{"compound": "wurtzite aluminium nitride", "system": "nickel in an interstitial position (Niᵢ), in the lowest-lying minimum on its diffusion path", "method": "DFT-r2SCAN", "remark": "not checked against measurements", "V_rel (q = 0) [Å3]": 10.9}
{"compound": "hafnon (hafnium(IV) silicate)", "system": "hydrogen-vacancy pair (Hᵢ–V_O), ground-state configuration in each charge state", "method": "DFT-HSE06", "remark": "not checked against measurements", "relaxation volume for q = -3, EF at the VBM [Å3]": 5.3, "relaxation volume in charge state -3 with the Fermi level at the conduction band minimum [Å3]": -6.5, "∂E^f/∂ε_biax, (001) plane, tensile ε > 0, q = -3, EF = VBM [meV/%]": -27, "dE_f/dε for uniaxial stress ∥ [100] (ε > 0 in tension, q = -3, EF = E_VBM, min. over orientations) [meV/%]": -45, "max. dE_f/dε over orientations (uniaxial stress ∥ [100], tensile ε > 0, q = -3, EF = E_VBM) [meV/%]": 19}
{"compound": "m-hafnium dioxide", "system": "chromium in an interstitial position (Crᵢ), in the lowest-lying minimum on its diffusion path", "method": "DFT-HSE06", "remark": "a rival form or path lies close; not checked against measurements", "relaxation volume for q = +3, EF at the VBM [Å3]": 7.7, "relaxation volume in charge state +3 with the Fermi level at the conduction band minimum [Å3]": 7.9}
{"compound": "metallic rhodium", "space_group": "Fm-3m, cubic", "system": "substitutional osmium (Os_Rh)", "method": "DFT-r2SCAN", "relaxation volume in a 216-site supercell [Å3]": 0.2, "minimum interatomic distance between the defect atom and Rh [angstrom]": 2.67, "net atomic charge of the Os defect atom from Bader analysis [e]": 0.19}
{"compound": "3C-metallic silver", "system": "cobalt-vacancy complex (V_Ag–Co_Ag), in the lowest-lying minimum on its diffusion path", "method": "RPBE", "remark": "a rival form or path lies close; the same calculation in PBEsol missed its lab check", "relaxation volume ΔV_rel [Å3]": -10.6}
{"compound": "germanium-I", "system": "zinc in an interstitial position (Znᵢ), ground-state configuration in each charge state", "method": "DFT-HSE06", "relaxation volume for q = +2, EF at the VBM [Å3]": 17.0, "relaxation volume in charge state +2 with the Fermi level at the conduction band minimum [Å3]": 33.2, "∂E^f/∂ε_biax, (001) plane, tensile ε > 0, q = +2, EF = VBM [meV/%]": -100, "strain derivative of the defect formation energy under uniaxial tension along [110], charge state +2, Fermi level at the VBM [meV/%]": -49}
{"compound": "rock-salt titanium(IV) carbide", "system": "cobalt at the titanium position (Co_Ti)", "method": "DFT-PBEsol", "remark": "not checked against measurements", "relaxation volume ΔV_rel [Å3]": -3.8, "dE_f/dε for biaxial strain in the (001) plane, tension positive [meV/%]": 99, "strain coefficient of the formation energy for uniaxial stress along [100], tension positive [meV/%]": 40}
{"compound": "hafnium zirconate", "space_group": "Pc, monoclinic", "system": "antimony at the hafnium position (Sb_Hf), atomically ordered alloy, global-minimum geometry for each charge state q", "method": "DFT-r2SCAN", "remark": "not checked against measurements", "relaxation volume for q = -1, EF at the VBM [Å3]": 9.7, "relaxation volume in charge state -1 with the Fermi level at the conduction band minimum [Å3]": 7.6, "∂E^f/∂ε_biax, (001) plane, tensile ε > 0, q = -1, EF = VBM [meV/%]": -201, "strain derivative of the defect formation energy under uniaxial tension along [100], charge state -1, Fermi level at the VBM [meV/%]": -49}
{"compound": "zinc-blende InP", "space_group": "F-43m", "system": "O on P's site next to a vacancy of In, in its lowest form at each charge", "method": "DFT-r2SCAN", "relaxation volume for q = -1, EF at the VBM [Å3]": -29.8, "relaxation volume in charge state -1 with the Fermi level at the conduction band minimum [Å3]": -43.5, "(dE_f/dε_∥)_min over orientations, (001) biaxial strain, tension positive, q = -1, EF = E_VBM [meV/%]": 92, "biaxial strain coefficient of the defect formation energy ((001) plane, tensile positive), highest value over all orientations, charge state -1, Fermi energy at the valence-band edge [meV/%]": 127, "dE_f/dε for uniaxial stress ∥ [110] (ε > 0 in tension, q = -1, EF = E_VBM, min. over orientations) [meV/%]": 25, "max. dE_f/dε over orientations (uniaxial stress ∥ [110], tensile ε > 0, q = -1, EF = E_VBM) [meV/%]": 102}
{"compound": "c-boron nitride", "system": "vacancy-arsenic pair (V_N–As_N), in the lowest-lying minimum on its diffusion path", "method": "DFT-PBEsol", "remark": "not checked against measurements", "relaxation volume for q = +1, EF at the VBM [Å3]": 11.2, "relaxation volume in charge state +1 with the Fermi level at the conduction band minimum [Å3]": 11.7}
{"compound": "zinc-blende aluminium arsenide", "system": "hydrogen-vacancy pair (Hᵢ–V_As), ground-state configuration in each charge state", "method": "DD-r2SCAN", "remark": "not checked against measurements", "V_rel (q = 0) [Å3]": -16.7, "lowest (most negative or least positive) strain derivative of the formation energy among defect orientations, (001) biaxial tension, q = 0 [meV/%]": 3, "largest (most positive or least negative) strain derivative of the formation energy among defect orientations, (001) biaxial tension, q = 0 [meV/%]": 250, "lowest slope of formation energy vs. tensile strain among defect orientations, uniaxial stress along [110], charge 0 [meV/%]": 1, "highest slope of formation energy vs. tensile strain among defect orientations, uniaxial stress along [110], charge 0 [meV/%]": 133}
{"compound": "B31 nickel monosilicide", "system": "iron at the nickel position (Fe_Ni)", "method": "RPBE", "remark": "not checked against measurements", "relaxation volume ΔV_rel [Å3]": -0.5, "dE_f/dε for biaxial strain in the (001) plane, tension positive [meV/%]": 58, "strain coefficient of the formation energy for uniaxial stress along [100], tension positive [meV/%]": -6}
{"compound": "β-gallia", "space_group": "C2/m, monoclinic", "system": "silicon at the gallium position (Si_Ga), ground-state configuration in each charge state", "method": "DD-r2SCAN", "remark": "not checked against measurements", "relaxation volume for q = +1, EF at the VBM [Å3]": -4.4, "relaxation volume in charge state +1 with the Fermi level at the conduction band minimum [Å3]": 2.8, "∂E^f/∂ε_biax, (001) plane, tensile ε > 0, q = +1, EF = VBM [meV/%]": 70, "strain derivative of the defect formation energy under uniaxial tension along [100], charge state +1, Fermi level at the VBM [meV/%]": 5}
{"compound": "elemental silicon-I", "system": "substitutional molybdenum (Mo_Si), ground-state configuration in each charge state", "method": "DD-r2SCAN", "relaxation volume for q = -1, EF at the VBM [Å3]": 4.3, "relaxation volume in charge state -1 with the Fermi level at the conduction band minimum [Å3]": 7.0, "(dE_f/dε_∥)_min over orientations, (001) biaxial strain, tension positive, q = -1, EF = E_VBM [meV/%]": -47, "biaxial strain coefficient of the defect formation energy ((001) plane, tensile positive), highest value over all orientations, charge state -1, Fermi energy at the valence-band edge [meV/%]": -6, "dE_f/dε for uniaxial stress ∥ [110] (ε > 0 in tension, q = -1, EF = E_VBM, min. over orientations) [meV/%]": -22, "max. dE_f/dε over orientations (uniaxial stress ∥ [110], tensile ε > 0, q = -1, EF = E_VBM) [meV/%]": -3}
{"compound": "rhombohedral LaAlO3", "space_group": "R-3c", "system": "Cu on Al's site, in its lowest form at each charge", "method": "DD-r2SCAN", "remark": "rough, as the host's stress is far from linear; not checked against measurements", "relaxation volume for q = -1, EF at the VBM [Å3]": 8.3, "relaxation volume in charge state -1 with the Fermi level at the conduction band minimum [Å3]": 9.7}
{"compound": "monoclinic ZrO2", "space_group": "P21/c", "system": "C on O's site next to C on O's site, in its lowest form at each charge", "method": "DFT-r2SCAN", "remark": "not checked against measurements", "relaxation volume for q = +2, EF at the VBM [Å3]": 2.7, "relaxation volume in charge state +2 with the Fermi level at the conduction band minimum [Å3]": 2.9, "∂E^f/∂ε_biax, (001) plane, tensile ε > 0, q = +2, EF = VBM [meV/%]": -66, "strain derivative of the defect formation energy under uniaxial tension along [100], charge state +2, Fermi level at the VBM [meV/%]": -3}
{"compound": "molybdenum", "space_group": "Im-3m, cubic", "system": "tin-vacancy complex (V_Mo–Sn_Mo), in the lowest-lying minimum on its diffusion path", "method": "DFT-r2SCAN", "remark": "the same calculation in PBEsol missed its lab check", "relaxation volume ΔV_rel [Å3]": -2.0}
{"compound": "RhSi", "space_group": "P213", "system": "Cl on Si's site", "method": "DFT-r2SCAN", "relaxation volume in a 216-site supercell [Å3]": 6.9, "minimum interatomic distance between the defect atom and Rh [angstrom]": 2.45, "off-center displacement of the Cl defect atom [angstrom]": 0.16, "net atomic charge of the Cl defect atom from Bader analysis [e]": -0.43}
{"compound": "Al₃Ni₂", "space_group": "P-3m1, trigonal", "system": "off-center O_Ni", "method": "DFT-r2SCAN", "remark": "another form has nearly the same energy", "relaxation volume in a 180-site supercell [Å3]": 1.5, "minimum interatomic distance between the defect atom and Al [angstrom]": 1.77, "off-center displacement of the O defect atom [angstrom]": 1.18, "net atomic charge of the O defect atom from Bader analysis [e]": -1.83}
{"compound": "disilicon dinitride oxide", "space_group": "Cmc2₁, orthorhombic", "system": "hydrogen-boron pair (Hᵢ–B_Si), ground-state configuration in each charge state", "method": "HSEsol", "remark": "not checked against measurements", "relaxation volume for q = +1, EF at the VBM [Å3]": -12.8, "relaxation volume in charge state +1 with the Fermi level at the conduction band minimum [Å3]": -3.4}
{"compound": "4H-carborundum", "system": "boron in an interstitial position (Bᵢ), in the lowest-lying minimum on its diffusion path", "method": "DFT-r2SCAN", "remark": "a rival form or path lies close; not checked against measurements", "relaxation volume for q = +3, EF at the VBM [Å3]": 1.9, "relaxation volume in charge state +3 with the Fermi level at the conduction band minimum [Å3]": 3.0}
{"compound": "niobium disilicide", "space_group": "P6₂22, hexagonal", "system": "boron at the silicon position (B_Si)", "method": "DFT-r2SCAN", "relaxation volume in a 243-site supercell [Å3]": -5.8, "minimum interatomic distance between the defect atom and Si [angstrom]": 2.43, "net atomic charge of the B defect atom from Bader analysis [e]": -0.76}
{"compound": "alpha-quartz silicon(IV) oxide", "system": "hydrogen-vacancy pair (Hᵢ–V_O), ground-state configuration in each charge state", "method": "DD-r2SCAN", "remark": "not checked against measurements", "relaxation volume for q = +1, EF at the VBM [Å3]": -6.8, "relaxation volume in charge state +1 with the Fermi level at the conduction band minimum [Å3]": 13.9, "∂E^f/∂ε_biax, (001) plane, tensile ε > 0, q = +1, EF = VBM [meV/%]": 25, "dE_f/dε for uniaxial stress ∥ [100] (ε > 0 in tension, q = +1, EF = E_VBM, min. over orientations) [meV/%]": -25, "max. dE_f/dε over orientations (uniaxial stress ∥ [100], tensile ε > 0, q = +1, EF = E_VBM) [meV/%]": 49}
{"compound": "cubic yttrium(III) oxide", "space_group": "Ia-3, cubic", "system": "nickel at the yttrium position (Ni_Y), ground-state configuration in each charge state", "method": "DFT-r2SCAN", "remark": "not checked against measurements", "relaxation volume for q = +1, EF at the VBM [Å3]": -18.7, "relaxation volume in charge state +1 with the Fermi level at the conduction band minimum [Å3]": -14.3, "∂E^f/∂ε_biax, (001) plane, tensile ε > 0, q = +1, EF = VBM [meV/%]": 173, "dE_f/dε for uniaxial stress ∥ [110] (ε > 0 in tension, q = +1, EF = E_VBM, min. over orientations) [meV/%]": 57, "max. dE_f/dε over orientations (uniaxial stress ∥ [110], tensile ε > 0, q = +1, EF = E_VBM) [meV/%]": 82}